Simulation summary

| formula | space group | system | functional | result |
|---|---|---|---|---|
| SbP2O6(110) surface | Cmcm, #63 | SbO-terminated, with O beneath | r2SCAN | specific surface energy 0.44 J m-2 |
| InAsS3 | Cmc2_1, #36 | H at an interstitial site (H_i), in the growth limit that most favours this defect | r²SCAN+rVV10 with HSE06 band edges | formation energy (EF = Eg/2) 0.88 eV |